{"compound": "tetragonal SrNi2Sn2O7", "space_group": "I4/mmm", "method": "r²SCAN+U", "n-type DOS effective mass [mₑ]": 0.31, "effective density of states for electrons at T = 300 K [cm^-3]": 4.3e+18, "spacing of the two lowest conduction bands in the spin channel of the CBM [eV]": 1.56, "effective mass of holes [mₑ]": 1.9, "hole density-of-states effective mass [mₑ]": 3.8, "effective density of states at the valence band edge at 300 K [cm^-3]": 1.8e+20}
{"compound": "monoclinic FePO4", "space_group": "P2_1/c", "method": "r²SCAN+U", "n-type DOS effective mass [mₑ]": 27, "effective density of states for electrons at T = 300 K [cm^-3]": 3.5e+21, "spacing of the two lowest conduction bands in the spin channel of the CBM [eV]": 0.00, "effective mass of holes [mₑ]": 13, "hole density-of-states effective mass [mₑ]": 12, "effective density of states at the valence band edge at 300 K [cm^-3]": 1e+21}
{"compound": "monoclinic Tl2PmSmSe4", "space_group": "P2/m", "method": "r²SCAN+rVV10", "n-type DOS effective mass [mₑ]": 1.9, "effective density of states for electrons at T = 300 K [cm^-3]": 6.3e+19, "spacing of the two lowest CBs [eV]": 0.02, "effective mass of holes [mₑ]": 0.28, "hole density-of-states effective mass [mₑ]": 0.29, "effective density of states at the valence band edge at 300 K [cm^-3]": 4e+18}
{"compound": "triclinic Na3Mn2InS6", "space_group": "P-1", "method": "r2SCAN", "n-type DOS effective mass [mₑ]": 4.0, "effective density of states for electrons at T = 300 K [cm^-3]": 2e+20, "spacing of the two lowest conduction bands in the spin channel of the CBM [eV]": 1.02, "effective mass of holes [mₑ]": 2.5, "hole density-of-states effective mass [mₑ]": 4.9, "effective density of states at the valence band edge at 300 K [cm^-3]": 2.7e+20}
{"compound": "orthorhombic Ba2NiF6", "space_group": "Cmce", "method": "r²SCAN+U", "n-type DOS effective mass [mₑ]": 3.8, "effective density of states for electrons at T = 300 K [cm^-3]": 1.9e+20, "spacing of the two lowest conduction bands in the spin channel of the CBM [eV]": 0.11, "exchange splitting between the conduction band minima of the two spin channels [eV]": 2.01, "effective mass of holes [mₑ]": 28, "hole density-of-states effective mass [mₑ]": 14}
{"compound": "cubic Fr2LiSmI6", "space_group": "Fm-3m", "method": "r²SCAN+rVV10", "n-type DOS effective mass [mₑ]": 3.5, "effective density of states for electrons at T = 300 K [cm^-3]": 1.6e+20, "spacing of the two lowest CBs [eV]": 0.00, "effective mass of holes [mₑ]": 1.2, "hole density-of-states effective mass [mₑ]": 5.1, "effective density of states at the valence band edge at 300 K [cm^-3]": 2.9e+20}
{"compound": "cubic Li4PbCu3F12", "space_group": "Im-3", "method": "r2SCAN", "n-type DOS effective mass [mₑ]": 39, "effective density of states for electrons at T = 300 K [cm^-3]": 6e+21, "spacing of the two lowest conduction bands in the spin channel of the CBM [eV]": 0.00, "exchange splitting between the conduction band minima of the two spin channels [eV]": 3.49, "effective mass of holes [mₑ]": 3.0, "hole density-of-states effective mass [mₑ]": 1.8}
{"compound": "Cs2SrP2O7", "space_group": "C2/c", "method": "r2SCAN", "n-type DOS effective mass [mₑ]": 0.47, "effective density of states for electrons at T = 300 K [cm^-3]": 8e+18, "spacing of the two lowest CBs [eV]": 0.89, "effective mass of holes [mₑ]": 10, "hole density-of-states effective mass [mₑ]": 7.9, "effective density of states at the valence band edge at 300 K [cm^-3]": 5.6e+20}
{"compound": "monoclinic K2La4Cu4S9", "space_group": "C2/m", "method": "r2SCAN", "n-type DOS effective mass [mₑ]": 1.4, "effective density of states for electrons at T = 300 K [cm^-3]": 3.9e+19, "spacing of the two lowest CBs [eV]": 0.54, "effective mass of holes [mₑ]": 1.2, "hole density-of-states effective mass [mₑ]": 1.6, "effective density of states at the valence band edge at 300 K [cm^-3]": 5.1e+19}
{"compound": "monoclinic C15H13Cl2N5Zn", "space_group": "C2/c", "method": "r²SCAN+rVV10", "n-type DOS effective mass [mₑ]": 9.4, "effective density of states for electrons at T = 300 K [cm^-3]": 7.3e+20, "spacing of the two lowest CBs [eV]": 0.00, "effective mass of holes [mₑ]": 6.3, "hole density-of-states effective mass [mₑ]": 7.2, "effective density of states at the valence band edge at 300 K [cm^-3]": 4.9e+20}
{"compound": "monoclinic Ni(HSeO3)2·4H2O", "space_group": "C2/c", "method": "r²SCAN+U+rVV10", "n-type DOS effective mass [mₑ]": 9.8, "effective density of states for electrons at T = 300 K [cm^-3]": 7.6e+20, "spacing of the two lowest conduction bands in the spin channel of the CBM [eV]": 0.24, "effective mass of holes [mₑ]": 12, "hole density-of-states effective mass [mₑ]": 8.2, "effective density of states at the valence band edge at 300 K [cm^-3]": 5.9e+20}
{"compound": "cubic CoAl2S4", "space_group": "Fd-3m", "method": "r2SCAN", "n-type DOS effective mass [mₑ]": 2.0, "effective density of states for electrons at T = 300 K [cm^-3]": 6.8e+19, "spacing of the two lowest conduction bands in the spin channel of the CBM [eV]": 0.00, "effective mass of holes [mₑ]": 0.76, "hole density-of-states effective mass [mₑ]": 1.1, "effective density of states at the valence band edge at 300 K [cm^-3]": 2.7e+19}
{"compound": "triclinic KAg2NpBr8", "space_group": "P-1", "method": "r²SCAN+rVV10", "n-type DOS effective mass [mₑ]": 3.7, "effective density of states for electrons at T = 300 K [cm^-3]": 1.8e+20, "spacing of the two lowest conduction bands in the spin channel of the CBM [eV]": 1.01, "effective mass of holes [mₑ]": 1.0, "hole density-of-states effective mass [mₑ]": 2.6, "effective density of states at the valence band edge at 300 K [cm^-3]": 1.1e+20}
{"compound": "Na3SbO3", "space_group": "I-43m", "method": "r2SCAN", "n-type DOS effective mass [mₑ]": 13, "effective density of states for electrons at T = 300 K [cm^-3]": 1.2e+21, "spacing of the two lowest CBs [eV]": 0.00, "effective mass of holes [mₑ]": 6.6, "hole density-of-states effective mass [mₑ]": 19, "effective density of states at the valence band edge at 300 K [cm^-3]": 2e+21}
{"compound": "monoclinic AgS2O6F2", "space_group": "P2_1/c", "method": "r2SCAN", "n-type DOS effective mass [mₑ]": 6.5, "effective density of states for electrons at T = 300 K [cm^-3]": 4.1e+20, "spacing of the two lowest conduction bands in the spin channel of the CBM [eV]": 0.00, "exchange splitting between the conduction band minima of the two spin channels [eV]": 4.47, "effective mass of holes [mₑ]": 3.5, "hole density-of-states effective mass [mₑ]": 2.6}
{"compound": "tetragonal Rb2PdCl2F4", "space_group": "I4/mmm", "method": "r2SCAN", "n-type DOS effective mass [mₑ]": 1.2, "effective density of states for electrons at T = 300 K [cm^-3]": 3.3e+19, "spacing of the two lowest CBs [eV]": 0.81, "effective mass of holes [mₑ]": 3.7, "hole density-of-states effective mass [mₑ]": 5.6, "effective density of states at the valence band edge at 300 K [cm^-3]": 3.3e+20}